With AM05, we obtain for Ti₂SiC in P4/mmm, no. 123 (uniaxially strained by -0.5% along [100]) a density of states within about 0.2 eV of the Fermi level of 0.219 states/eV per atom and a mean Fermi velocity of 3.334 10⁵ m/s. Calculations on TaPt in Cmcm with BEEF-vdW yield a density of states within about 0.2 eV of the Fermi level of 0.982 states/eV per atom, a mean Fermi velocity of 3.367 10⁵ m/s, a shear modulus (Hill average) of 48.92 GPa, a Young's modulus (Hill average) of 136.9 GPa, a Poisson's ratio (Hill average) of 0.400 and a longitudinal speed of sound in a polycrystal of 3.989 km/s. With MS2, we obtain for HfGe in Fm3̄m, no. 225 a density of states within about 0.2 eV of the Fermi level of 0.265 states/eV per atom and a mean Fermi velocity of 4.953 10⁵ m/s. Calculations on Ag7P in Fm-3m with MS2 (remark: doubtful) yield a density of states within about 0.2 eV of the Fermi level of 0.288 states/eV per atom. Calculations on LaInTe in P4/nmm with r²SCAN+SOC yield a density of states within about 0.2 eV of the Fermi level of 0.825 states/eV per atom. With r2SCAN, we obtain for orthorhombic PtSi (+1.5% equibiaxial strain in (100)) a density of states within about 0.2 eV of the Fermi level of 0.232 states/eV per atom, an energy relative to the unstrained cell of 6.742 meV/atom and a mean in-plane stress, positive in tension of 4.603 GPa. Calculations on HfTiSe₂Te₂ in P3̄m1, no. 164 (uniaxially strained by +1.5% along [112̄0]) with BEEF-vdW yield a density of states within about 0.2 eV of the Fermi level of 0.486 states/eV per atom, an energy relative to the unstrained cell of 1.198 meV/atom and a uniaxial stress, positive in tension of 1.086 GPa. With HSE06, we obtain for LaCoCd₅ in P4/mmm, no. 123 (in the LaCoIn₅ lattice) (remark: doubtful: the cells may be in different spin or electronic states, so their differences needn't come from the stated change) a density of states within about 0.2 eV of the Fermi level of 0.662 states/eV per atom, a spin polarisation near the Fermi level of -5.65 % and a largest spin moment on one atom of 2.185 μB. With HSE06, we obtain for MgScZnPt in P4mm, no. 99 a density of states within about 0.2 eV of the Fermi level of 0.436 states/eV per atom. With TPSS, we obtain for CaAlF₆ in Fm3̄m, no. 225 (uniaxially strained by +1.5% along [111]) a density of states within about 0.2 eV of the Fermi level of 1.417 states/eV per atom. Calculations on IrIn₆ in P4/mmm, no. 123 (-3% equibiaxial strain in (110)) with r2SCAN yield a density of states within about 0.2 eV of the Fermi level of 0.425 states/eV per atom and a mean in-plane stress, positive in tension of -1.956 GPa. Calculations on NbIr₃ in Pm3̄m, no. 221 (uniaxially strained by +2% along [110]) with rev-vdW-DF2 yield a density of states within about 0.2 eV of the Fermi level of 0.421 states/eV per atom, a mean Fermi velocity of 5.885 10⁵ m/s, an energy relative to the unstrained cell of 9.341 meV/atom and a uniaxial stress, positive in tension of 9.802 GPa. With vdW-DF2, we obtain for VNb₃CN₃ in P3m1, no. 156 a density of states within about 0.2 eV of the Fermi level of 0.479 states/eV per atom. With WC+SOC, we obtain for MgScIrPt in P4mm a density of states within about 0.2 eV of the Fermi level of 0.262 states/eV per atom. With HSE06, we obtain for ZrNi₂Ag₃ in P6/mmm, no. 191 a density of states within about 0.2 eV of the Fermi level of 0.453 states/eV per atom. With HSE06, we obtain for Ti₂TaCu₃ in P2/m, no. 10 (in the Ti₂TaAl₃ lattice) a density of states within about 0.2 eV of the Fermi level of 0.906 states/eV per atom. Calculations on Ti3ReCo2 in P4/mmm with r²SCAN+rVV10 yield a density of states within about 0.2 eV of the Fermi level of 0.682 states/eV per atom. With rVV10, we obtain for RhPt in R3̄m, no. 166 a density of states within about 0.2 eV of the Fermi level of 1.879 states/eV per atom, a mean Fermi velocity of 3.870 10⁵ m/s, a Drude plasma energy (mean over directions) of 8.092 eV, a Drude plasma energy (in the basal plane) of 7.923 eV, a Drude plasma energy (along c) of 8.422 eV and a resistivity times mean free path, ρλ (mean over directions) of 3.676 10⁻¹⁶ Ω m². Calculations on Sr₂ZnAl₆ in C2/m, no. 12 with r²SCAN+SOC yield a density of states within about 0.2 eV of the Fermi level of 0.336 states/eV per atom. With PBEsol, we obtain for NbHf₃C₄ in Pmmm, no. 47 a density of states within about 0.2 eV of the Fermi level of 0.220 states/eV per atom, a shear modulus (Hill average) of 203.5 GPa, a Young's modulus (Hill average) of 487.1 GPa, a Poisson's ratio (Hill average) of 0.197, a longitudinal speed of sound in a polycrystal of 6.754 km/s and a transverse speed of sound in a polycrystal of 4.150 km/s. With PBEsol, we obtain for ScIrCoO6 in P312 (on the lattice of LaIrCoO6) a density of states within about 0.2 eV of the Fermi level of 0.622 states/eV per atom, a spin polarisation near the Fermi level of -21.31 % and a largest spin moment on one atom of 0.794 μB. Calculations on Ca₂Cu₂AsSb in P6̄m2, no. 187 (+2.4% equibiaxial strain in (101̄0)) with LDA yield a density of states within about 0.2 eV of the Fermi level of 0.182 states/eV per atom, an energy relative to the unstrained cell of 9.131 meV/atom and a mean in-plane stress, positive in tension of 2.797 GPa. Calculations on SrIn₂ in P4/nmm, no. 129 with r2SCAN yield a density of states within about 0.2 eV of the Fermi level of 0.230 states/eV per atom and a resistivity times mean free path, ρλ (in the basal plane) of 27.84 10⁻¹⁶ Ω m². Calculations on SrYZn in P4/nmm with HISS+SOC yield a density of states within about 0.2 eV of the Fermi level of 0.824 states/eV per atom.